Simulation summary

Compound  Space group  System  Method  Result
SrCaO2  R-3m  +1.2% uniaxial strain along [0001]  HSE06+D4  theoretical bandgap energy 4.95 eV
SnCSi6  P-42m, No. 111  -1% biaxial strain in the (001) plane  DFT-PBEsol  strain energy Es 1.917 meV atom⁻¹; mean in-plane stress σ∥ (positive = tensile) -1.625 GPa
t-barium tin tetrafluoride  -  -2.4% biaxial strain in the (001) plane  PBE+D3(BJ)  strain component in the direction normal to (001) 3.079 %
Mg2CdZnS4  P4mm  at 4.5 GPa  HSE06@PBE  theoretical lowest direct bandgap 2.459 eV